[MS-B86bl] TaVMo8Si6 [C2], neutral V-on-Si antisite (next to 8 Mo and 2 Si), 32-atom cell, from the pure elements (remark: doubtful: it includes the strain energy of another functional's geometry): ΔEf = 1.60 eV
[HSE06] monoclinic Sn3Cu4AgNi4 [Cm, no. 8]: near-Fermi-level density of states (DOS, window half-width ≈ 0.4 eV) = 0.323 states/eV per atom
[r²SCAN+rVV10] trigonal CuMgNaF6 [P312, no. 149]: magnetization M = 0.22 Bohr magnetons per atom
[r²SCAN+D3(BJ)] In2Ga3Al3Sb8 [P1], Sn substituting for Sb (site 6 of 8), 1 in 16 (remark: doubtful: it includes the strain energy of another functional's geometry): ΔE_sub = 0.75 eV
[SevenNet-0 (machine-learned potential)] tetragonal SnCeS4 [P4/mmm, no. 123]: V/N = 23.0 Å³/atom
[r2SCAN] hexagonal Sn3Y2La3 [P63/mcm, no. 193], neutral La monovacancy (V_{La}), 32-atom host supercell: average outward displacement of the defect's nearest neighbors = -0.019 angstrom, maximum host-atom displacement = 0.157 angstrom
[SevenNet-0 (machine-learned potential)] trigonal Al6CuNi3 [P3m1, no. 156]: Hill-averaged shear modulus GH = 38.55 GPa, Hill-averaged Young's modulus = 105.3 GPa, c11 = 179.3 GPa, c12 = 109.1 GPa, c13 = 93.79 GPa, c33 = 225.6 GPa
[r2SCAN] UIrGa5 [P4/mmm], neutral Ir vacancy, 28-atom cell (remark: doubtful: the cells may be in different spin or electronic states, so their differences needn't come from the stated change): near-Fermi-level density of states (DOS, window half-width ≈ 0.4 eV) = 0.616 states/eV per atom, total magnetic moment per cell = 4.851 Bohr magnetons
[HSE06] rhombohedral SnPb4SeTe4 [R-3m, no. 166], (11-20) face, film thickness 4.5 Å: calculated minimum direct band gap = 1.667 eV
[r2SCAN] tetragonal CdK2GeSe4 [I-42m, no. 121], (100) face, film thickness 4.0 Å: E_vac − E_CBM = 3.23 eV
[PET-MAD-S 1.6 (machine-learned potential)] orthorhombic GaAgTeSe [I212121, no. 24]: V/N = 27.6 Å³/atom
[PBEsol+DMFT] Al2MgO4 spinel, Mo replacing Al (Mo_{Al}), substituted fraction x = 1/16: max. long-lived d moment (PM state) = 2.804 Bohr magnetons, largest instantaneous d-shell moment m_inst = 2.962 Bohr magnetons
[r2SCAN] tetragonal InRu3Nb2 [P4/mmm, no. 123], (110) face, film thickness 4.5 Å: mean NN distance = 2.551 angstrom, z_max − z_min of the slab's atomic positions = 2.839 angstrom, minimum interatomic distance = 2.455 angstrom
[PBEsol] trigonal Mo2Ta [P-3m1, no. 164], neutral Ta monovacancy (V_{Ta}), Mo-rich case, periodic cell with 36 atoms: ΔEf = 4.13 eV
[LDA] SrAuAg [P-6m2]: c13 = 40.85 GPa, c33 = 50.97 GPa, c44 = 28.02 GPa, Poisson's ratio (Hill) = 0.325, polycrystalline longitudinal elastic wave velocity vl = 3.158 km s⁻¹, S-wave velocity of the polycrystalline material = 1.608 km s⁻¹
[r2SCAN] CaGa2As2O7 [R32], F substituting for O (2-fold site), 1 in 21: ΔE_sub = 1.35 eV